DFT results

## gaseous BCl(OH)2, name: chlorodihydroxyborane
ωB97M-V without VV10//ωB97X-D3(BJ) results
electric dipole moment: 1.04 D